First-principles data

formula; case; method; net magnetic moment μ [μB per atom]
Zr3Mn3Ge2Si; (10-10) film, about 11 Å thick (on the ordered crystal's own axes); vdW-DF2; 0.72